DFT results

Calculations on the etch step (*O)3Si(OH) + HF(g) → (*O)2SiF(OH) + *OH (HF breaking the Si-O back bond) on α-cristobalite SiO2(101) with 4.9 single Si-OH groups per nm² (surface unit cell of 1.63 nm²) with rev-vdW-DF2//r²SCAN+rVV10 (remark: r2SCAN+rVV10 missed its lab check on barriers; a higher saddle may lie on the way) yield an activation barrier (from the adsorbed state) of 1.33 eV, a transition-state energy (relative to the separated reactants) of 0.68 eV and a reverse barrier of 0.43 eV.
With HSE06-D3(BJ)//r²SCAN+rVV10, we obtain for the reaction BH2* → BH* + H* (decomposition of an adsorbed fragment; the group's H moves to a surface Si atom that is three or more bonds from its site, and its B atom bonds to a surface Si atom that is bonded to its site) at the two atoms of one dimer (Si-BH2 and Si-H) on otherwise clean Si(001)-2×1, with one C atom in the nearest like top site that isn't bonded to the site (2.36 nm² cell) (remark: r2SCAN+rVV10 missed its lab check on barriers; the reference surface relaxed to a lower form; the surface rearranged as it relaxed) an activation barrier of 1.25 eV and a reverse barrier of 0.74 eV.
With HSE06-D3(BJ)//r²SCAN+rVV10, we obtain for the reaction Mo(C6H6)2 → Mo(C6H6)* + C6H6 at a full inhibitor layer of acetylacetone (enol) (bound by Hacac + OH* → C5H7O2* + H2O; 3.6 per nm²) on amorphous Al2O3 with 7.2 OH/nm² (1.11 nm² surface unit cell) (remark: not checked against measurements; a higher saddle may lie on the way; from a constrained structure, not a true saddle; one patch of a glass that a learned potential made; the slab has a lower form) an activation barrier (from the adsorbed state) of 5.14 eV.
Calculations on the etch step HF(g) → F (on 1 Hf) + H (on 1 O) (HF splitting its H-F bond, starting over Hf and O) on hydroxylated monoclinic HfO2(-111) (2.3 terminal OH nm⁻², 2.3 bridging OH nm⁻²) (surface unit cell of 1.31 nm²) with r²SCAN+rVV10 (remark: not checked against measurements; no saddle was found) yield an activation barrier (from the start of the path) of 0.00 eV.
With HSE06-D3(BJ)//r²SCAN+rVV10, we obtain for the reaction B(CH3)3(g) → B(CH3)2* + CH3* (dissociative adsorption) at two neighbouring rebonded atoms at a step's foot (bare Si and bare Si) on otherwise H-passivated Si(001)-2×1 surface with rebonded SB steps (surface cell area 4.73 nm²) (remark: r2SCAN+rVV10 missed its lab check on barriers) an activation barrier (from the adsorbed state) of 0.18 eV, a transition-state energy (relative to the separated reactants) of -0.51 eV and a reverse barrier of 1.91 eV.
Calculations on the reaction AsH3(g) → AsH2* + H* (dissociative adsorption) at the two atoms of one dimer (bare Ge and bare Ge) on clean Si(001)-2×1 (2.36 nm² cell) with RPBE//r²SCAN+rVV10 (remark: r2SCAN+rVV10 missed its lab check on barriers; the adsorbed state is at another site) yield an activation barrier (from the adsorbed state) of 0.83 eV.
With HSE06-D3(BJ)//r²SCAN+rVV10, we obtain for the reaction O-H* + Hf(OtBu)4 → O-Hf(OtBu)3* + tBuOH (Hf(OtBu)4 = tetrakis(tert-butoxo)hafnium) on β-Si3N4(0001) surface terminated with 6.0 OH nm⁻² and 6.0 NH nm⁻² (1.50 nm² surface unit cell) (remark: r2SCAN+rVV10 missed its lab check on barriers; the slab has a lower form) an activation barrier (from the adsorbed state) of 0.42 eV and a transition-state energy (relative to the separated reactants) of -0.66 eV.
Calculations on the reaction BuSH → SBu* + H* (by S-H scission, on the surface's metal atoms; BuSH = butanethiol) on clean TiN (100) facet (1.16 nm² surface unit cell) with optB88-vdW//r²SCAN+rVV10 (remark: r2SCAN+rVV10 missed its lab check on barriers; a structure isn't fully relaxed) yield an activation barrier (from the adsorbed state) of 0.70 eV and a transition-state energy (relative to the separated reactants) of -0.37 eV.
With HSE06-D3(BJ)//r²SCAN+rVV10, we obtain for the reaction H* + H* → H2(g) (recombinative desorption) at two bonded surface atoms (Ga-H and P-H) on otherwise bare In0.5Ga0.5P(110) (surface cell area 1.36 nm²) (remark: r2SCAN+rVV10 missed its lab check on barriers; a higher saddle may lie on the way; one random arrangement of the alloy) an activation barrier of 1.69 eV and a reverse barrier (from the adsorbed products) of 1.36 eV.
With rev-vdW-DF2//r²SCAN+rVV10, we obtain for the reaction HfI4 → HfI3* + I* on clean Ru(0001) surface (1.01 nm² surface unit cell) (remark: r2SCAN+rVV10 missed its lab check on barriers; other bonds change too) an activation barrier (from the adsorbed state) of 0.08 eV and a transition-state energy (relative to the separated reactants) of -4.93 eV.
With r²SCAN+rVV10, we obtain for the etch step *Nb + *Br → NbBr(g) (the Nb is an adatom, and takes Br from the terrace) on Nb(110) with 0.8×10¹⁴ Br/cm² on its terrace (surface unit cell of 1.23 nm²) (remark: not checked against measurements; the saddle may be that of another motion) an activation barrier of 0.44 eV and a reverse barrier (from the adsorbed products) of 0.24 eV.
Calculations on the reaction [C4H9O3P]H* + Ru(EtCp)2 → [C4H9O3P]Ru(EtCp)* + EtCpH (Ru(EtCp)2 = bis(ethylcyclopentadienyl)ruthenium) at a full inhibitor layer of butylphosphonic acid (bound by BuPO3H2 + OH* → PC4H10O3* + H2O; 1.4 per nm²) on amorphous WO3 with an OH density of 4.1 nm⁻², as a model of native W oxide (1.46 nm² surface unit cell) with optB88-vdW//r²SCAN+rVV10 (remark: not checked against measurements; its electronic state is in doubt; may be too low, as electrons probably enter the slab's coarsely sampled conduction band; one patch of a glass that a learned potential made) yield an activation barrier (from the adsorbed state) of 2.32 eV.
Calculations on the reaction OH* + EtSH → SEt* + H2O (surface group's replacement) on hydroxylated wurtzite ZnO(0001) (5.6 bridging OH nm⁻²) (surface cell area 1.08 nm²) with HSE06-D3(BJ)//r²SCAN+rVV10 (remark: not checked against measurements; a higher saddle may lie on the way; the polar slab has an unscreened field; the product isn't quite the equation's; the saddle covers only a later part of the step) yield an activation barrier (from the start of the path) of 0.07 eV, a transition-state energy (relative to the separated reactants) of -1.96 eV, a reverse barrier (from the adsorbed products) of 0.01 eV and an overall barrier (largest rise from any state to a later one, desorption included) of 1.12 eV.